## an O vacancy with added H near the interface of amorphous Al2O3 on β-Ga2O3(-201), 0.7 Å into the amorphous Al2O3 from interface 2
HSE06 hybrid DFT results
remark: one site in one model; a lower structure may be missing; the passivant doesn't stay bonded at the defect; its depth differs with its charge; not checked against measurements
binding energy (positive if bound) relative to interstitial H 4.3 Å into the β-Ga2O3 (Fermi level at the VBM of β-Ga2O3): 1.12 eV

## Co (No. 225), (3 -1 1)-oriented surface, vicinal to (100), no surface reconstruction
r2SCAN+rVV10 on rescaled PBEsol geometries results
remark: not checked against measurements
vacuum work function: 4.56 eV

## Si(100)-2×1 surface saturated with H–Si–Si–NH2 dimers, all oriented the same way within a row, Zr atom (bonded to 4 N, and to N of the surface) of intact adsorbed Zr(NMe2)4, surface coverage 0.85 nm⁻²
r2SCAN+rVV10 results
shortest Zr–N bond: 2.05 angstrom
length of the longest zirconium–nitrogen bond: 2.13 angstrom
d(Zr–N_surf): 2.59 angstrom
Δz above the uppermost heavy atom of the adsorbate-free surface: 2.5 angstrom

## near-interfacial nitrogen vacancy in the Si3N4/GaN(1-100) system, 3.4 Å from interface 2 on the GaN side, site with 4 Ga neighbors
HSE06 hybrid DFT results
remark: one site in one model; this method missed its lab check
0/-1 CTL referenced to the VBM of amorphous Si3N4: 1.98 eV
conduction band minimum of amorphous Si3N4 minus the (0/-1) charge transition level: 2.47 eV

## TiAl3 (I4/mmm), Sc on Ti's site
RPBE on r2SCAN geometries results
remark: not checked against measurements
defect formation energy of dissolved Sc, chemical potentials fixed by bulk Sc and bulk Ti: 0.31 eV

## β-Si3N4(0001) with 6.0 NH2 and 6.0 NH per nm², reaction Si-N-H* + TaCl5 → Si-N-TaCl4* + HCl (next cycle's ligand exchange; following N-H* + SiCl4 → N-SiCl3* + HCl and then N-SiCl3* + NH3 → N-SiCl2(NH2)* + HCl and then N-SiCl2(NH2)* + NH3 → N-SiCl(NH2)2* + HCl and then N-SiCl(NH2)2* + NH3 → N-Si(NH2)3* + HCl; the grafted Si is bonded to one NH of the surface), 1.50 nm² cell
HSE06-D3(BJ)//r2SCAN+rVV10 results
computed band gap of the thin slab before the reaction step (surface states included): 4.11 eV
vacuum-aligned highest occupied eigenvalue of the initial slab: -4.95 eV
position of the initial slab's lowest empty electronic state relative to E_vac: -0.84 eV
computed energy gap of the reacted thin slab including surface states once any gaseous product has left: 2.48 eV
post-reaction HOMO level of the slab relative to E_vac (any gaseous by-product removed): -6.24 eV
lowest unoccupied energy level of the product slab with respect to vacuum, without any gaseous by-product: -3.76 eV

## monoclinic ZrO2, vanadium atom occupying a Zr lattice site, charge -1, spin 1, about C1 symmetry, nucleus: Zr with 7 O at 2.08 to 2.27 Å, 3.42 Å from the atom with the most spin
HSE06 hybrid DFT results
remark: hardly checked against measurements for such a metal; the isotropic part is numerically unsure by about 3 MHz; the isotropic part lacks core polarization
isotropic ⁹¹Zr HFCC: -2.31 MHz

## Ni(CH2CHCH2)2(ads) → Ni(CH2CHCH2)(ads) + CH2CHCH2(ads) on NiSi(010) (Ni–Si termination, axis order b < a < c)
rev-vdW-DF2 results
remark: this method puts whole depositions too far uphill
ΔE of reaction with adsorbates at infinite separation: -1.11 eV

## Ti_Co substitution at the CSL Σ5 (310)[001] symmetric tilt boundary in CaF2-structured CoSi2, A = 0.89 nm² per solute
DFT (PBEsol) results
remark: not checked against measurements; a lower, rearranged form isn't counted; the fracture surfaces are metastable
free-surface minus interface segregation energy per solute atom (Rice-Wang, negative = embrittling), with the most stable site on either fracture surface: -0.85 eV

## wurtzite BeO (P63mc), Li migration by the vacancy mechanism, path: the lowest for long-range travel within one plane, on Be's site, paired with a vacancy of Be, charge -3
HSE06 hybrid DFT results
remark: the pair may not be bound; not checked against measurements
migration energy: 1.71 eV

## hydroxylated wurtzite ZnO(10-10), with 3.0 terminal OH, 3.0 bridging OH and 3.0 H2O per nm², surface Zn atom (bonded to 3 O, and to 3 F of the adsorbate; 1.5 Å below the adsorbate-free surface's top heavy atom) beside reacted MoF6 (turned into F6MoO (with O from the slab, on Zn)), coverage 0.75 per nm²
HSE06 ΔSCF on r2SCAN+rVV10 geometries results
remark: its lab check passed, but had no case like this; its calibration, in a metal, may not carry over; other products may be lower
Zn 2p3/2 binding energy (referenced to the vacuum level of the adsorbate-free surface, calibrated to one measured line): 1026.12 eV

## amorphous In-Zn oxide (In:Zn = 5:1), In atom (bonded to 5 O; 3.31 Å from the defect) at an O vacancy holding one H (charge +1; as H on metal; the missing O was bonded to 2 In and 1 Zn; nearest metals Zn at 1.9 Å, In at 2.2 Å, In at 2.5 Å, Zn at 3.2 Å and In at 3.2 Å)
r2SCAN meta-GGA results
remark: not checked against measurements; a learned potential made the glass; without the cell's charged background, about 0.2 eV higher per unit of positive charge; with the core hole its sign may differ
initial-state contribution to the In 1s binding energy shift from the average over In atoms in the defect-free film: 0.17 eV
In 1s BE shift (initial state only, same atom, defective minus pristine): 0.04 eV

## dissociation of aqueous [Ce(NO3)(H2O)7]²⁺ into [Ce(NO3)(OH)(H2O)6]⁺ and H⁺, ligand, in any protonation state: nitrate
ωB97M-V/SMD//B3LYP-D4 with no outer waters and a literature proton hydration energy results
remark: this method missed its lab check; the method's mean absolute error on like measurements is 4.1 log units
acid dissociation exponent at 25 °C: 6.3
standard Gibbs free energy change for the reaction at 25 °C: 35.9 kJ mol⁻¹

## TS of the protolysis Ti(NH2)I3(g) + NH3(g) → Ti(NH2)2I2(g) + HI(g), singlet PES
ωB97X-D3(BJ) results
magnitude of the imaginary vibrational frequency: 550 cm⁻¹
Hirshfeld charge of the first reactant fragment: -0.09 e

## NH3* + O* → NH2* + OH* on Al-terminated NiAl(100)
r2SCAN+rVV10//rev-vdW-DF2 results
remark: the same calculation in rev-vdW-DF2 missed its lab check; a lower minimum lies just before the saddle; the top lies below the separated reactants or products
ETS − EIS, with the reactants adsorbed separately as the initial state: -0.05 eV

## amorphous Ga-Zn-O with Ga:Zn = 2:1, O atom (bonded to 2 Ga and 1 Zn at 1.83 to 1.91 Å), defect-free quenched configuration #8
LAK on r2SCAN geometries results
remark: such values missed their lab check; a learned potential made the glass
¹⁷O quadrupolar coupling constant C_Q: 4.98 MHz

## amorphous In-Zn-O with In:Zn = 1:3, O atom (neighbours Zn at 1.91 Å (which has 4 O), Zn at 1.92 Å (4 O), In at 2.09 Å (6 O)), pristine structure from quench run 6, 1 eV line broadening, absolute energy scale set by the measured peak of ZnO
LAK with a full core hole on r2SCAN geometries results
remark: not checked against measurements; a learned potential made the glass
oxygen K-edge photoabsorption cross section at peak 1 of 2: 1.05 Mb
O K-edge XAS intensity at the top of peak 2 of 2 (as a cross section): 0.84 Mb

## silicon-rich hydrogenated amorphous silicon nitride (SiN:H) with 13% H (modelled as Si52N56H16), reaction Si-N + HBr → Si-Br + H-N of one molecule with one Si-N bond, lowest found in a search over such bonds
r2SCAN+rVV10 results
remark: this method missed its lab check on reaction energies; the glass is a bond-switching model; the attacked bond doesn't fully break
reaction energy relative to the gas-phase molecule and the pristine glass (negative = exothermic): -0.71 eV

## reconstructed OH-terminated amorphous InGaZnO4 after addition of HCl at 3.4 per nm², recoil ejection of ZnCl from the surface, single trajectory, recoil energy 5.227 eV, whole ZnCl group kicked along the outward surface normal, 2 Zn–O bonds to the surface, group's Zn atom 1.08 Å below the topmost atom, 1.16 nm² cell, 0 K
r2SCAN molecular dynamics results
remark: may be off, as the trajectory didn't conserve energy well; a learned potential made the glass
ΔE_pot at 16.3 fs: 0.53 eV
ΔE_pot at 34.3 fs: 1.52 eV
ΔE_pot at 56.8 fs: 2.38 eV
ΔE_pot at 85.3 fs: 2.95 eV
ΔE_pot at 121.3 fs: 3.07 eV
ΔE_pot at 167.8 fs: 3.13 eV

## Si-Si scission by F⁻(aq) (Si model cluster: SiH(SiH3)2-SiH3), no further explicit waters, etchant at 1 mol/L, associative path
ωB97M-V/C-PCM//B3LYP-D4 results
remark: this method missed its lab check; rough, as its top isn't a saddle; with so few waters the barrier may be far off
ΔG‡ at 25 °C (maximum rise in G from the reactants or any prior minimum): 64.5 kJ mol⁻¹
base-10 logarithm of the per-bond Eyring rate in s⁻¹ at 25 °C and an etchant concentration of 1 mol L⁻¹: 1.5

## 3C-SiC (F-43m), C on Si's site next to a vacancy of Si, 3C polytype, charge -1, Cs symmetry, local vibrational mode: the 2nd highest of 3, in a phonon gap
HSE06 at r2SCAN's lattice results
remark: its lab check passed, but had no case like this
harmonic vibrational wavenumber: 717 cm⁻¹

## Si monovacancy near the interface between Si4O5N2 and Si(001), 3.4 Å into Si from interface 1, 4-fold Si-coordinated site
HSE06 hybrid DFT results
remark: one site in one model; shallow levels aren't counted; a nearby site is lower; a lower state of another sort isn't counted; a broken-symmetry spin state
equilibrium charge state at EF = E_VBM of Si: 1 e
q at EF = E_CBM of Si: -1 e

## an extra W atom in organosilicate glass (SiCOH) with CH2 as a quarter of its bridges, charge 0, mean over cells
DD-PBE0 on r2SCAN geometries results
remark: not checked against measurements; the glass is a bond-switching model; an electronic state is unsure; a saddle is unconfirmed; a lower path may be missing
energy barrier to migrate 10 Å from the most stable site: 3.81 eV

## reaction ZrCp2Cl2(g) + 2 SiH3N(CH3)2(g) → ZrSi2(s) + 6 C2H4(g) + 2 HCN(g) + 2 HCl(g)
rev-vdW-DF2 results
remark: this method missed its lab check, putting depositions too far uphill
reaction energy (electronic): 8.33 eV
ΔrG at 200 °C, pi = 1 bar for every gas: 2.88 eV
ΔrG at 300 °C, pi = 1 bar for every gas: 1.81 eV
ΔrG at 400 °C, pi = 1 bar for every gas: 0.76 eV

## bare Rh(111), band of the antisymmetric Rh-O stretch of O bonded to C and three Rh (mixed with the skeletal bend at Rh bonded to O and 9 Rh; the higher in wavenumber of 2 such; one mode per cell) at the reacting site before the step OMe* + H* → MeOH (earlier: MeOH dissociates at a bond to H), 1.0 nm² cell
rev-vdW-DF2 results
mean bond distance of the stretching bonds: 2.111 angstrom

## GaAl3P4 (No. 215), Pt_Al, alloy with ordered site occupancies
DD-RSH-CAM results
dNN(Pt–P) at q = -1: 2.35 angstrom
magnitude of the Pt displacement from its lattice site for defect charge -1: 0.15 angstrom
dNN(Pt–P) at q = -2: 2.35 angstrom
magnitude of the Pt displacement from its lattice site for defect charge -2: 0.01 angstrom

## ferroelectric orthorhombic HfO2, In_Hf, net magnetization 0 μB (q = -1), 1 μB (q = -2)
DD-r2SCAN results
remark: one charge is never the lowest (negative U); the host itself traps this carrier about as well
E(2−/−) - E_VBM: 6.58 eV
E_CBM - E(2−/−): 0.29 eV

## clean Re(0001), ordered monolayer of the amine C4H11N (R-NH2 → RNH2*, R = butyl), grafting density 5.08 molecules/nm², 1 per simulation cell
rev-vdW-DF2 results
gauche defect count of the molecular tails: 0 per cell
average number of bonds formed with the substrate: 1 per molecule
bond length between the molecule's anchoring N atom and the substrate Re: 2.32 angstrom

## V-doped 3C-SiC (F-43m) with 3.12% of the C sites substituted (1.5×10²¹ cm⁻³), ordered neutral dopants, r2SCAN lattice parameters of the pristine host, site symmetry 3m, spin-orbit coupling neglected
r2SCAN meta-GGA results
remark: not checked against measurements; its carriers are neither clearly free nor bound
ratio of doped to pristine conduction band velocity where EF would lie with one electron per dopant, corrected for the array's zone folding: 0.79
conduction-band unfolding weight at the nominal Fermi energy for one electron per impurity: 58 %
projection of the conduction band onto V atoms at the Fermi energy for one electron per dopant atom: 22 %
projected weight of the undoped conduction band on the atom to be replaced, at the level one electron per dopant would reach: 0.9 %

## amorphous indium gallium zinc oxide with an atomic ratio of In:Ga:Zn = 1:3:6, Ga atom (with a share of the trapped electrons; neighbours O at 1.88, 1.91 and 1.92 Å; nearest metal Zn at 2.56 Å; 1.56 Å from the defect) at an O vacancy (charge 0; the missing O was bonded to 1 Ga and 3 Zn; nearest metals Zn at 1.4 Å, Ga at 1.6 Å, Zn at 2.4 Å, Zn at 2.6 Å and Zn at 3.3 Å)
HSE06 on r2SCAN geometries results
remark: such values missed their lab check; a learned potential made the glass; includes a lasting rearrangement of the glass
gallium-71 quadrupolar coupling C_Q: -20.0 MHz
asymmetry parameter of the nuclear quadrupole interaction: 0.27

## Ni2Al3 (No. 164), freestanding nanowire (growth direction [10-10], diameter 0.61 nm), wire stoichiometry Al9Ni6, 15 atoms in the 1D unit cell, temperature 300 K, axial current flow
r2SCAN meta-GGA results
remark: not checked against measurements
ballistic conductance at E − EF = -0.2 eV: 4.53 G₀
ballistic conductance at E − EF = -0.1 eV: 2.89 G₀
ballistic conductance at E − EF = +0.1 eV: 2.69 G₀
ballistic conductance at E − EF = +0.2 eV: 3.87 G₀

## surface reaction CH3C(CH2)(CH3)N(a) → CH3C(CH2)CH3(a) + N(a) on the Si termination of Mo3Si(110) in the presence of 14.8 preadsorbed Si atoms per nm², A = 1.35 nm²
rev-vdW-DF2 results
remark: this method missed its lab check on clean surfaces' barriers; the surface itself rearranges; the layer rearranges into a higher form than its reference, and a lower one may exist; an adsorbed state may be short-lived; the layer rearranges into a lower form than its reference; the layer has a lower arrangement that the search missed; the barrier may be too low, as DFT didn't follow the whole path
Ea,rev (from separately adsorbed products): 1.29 eV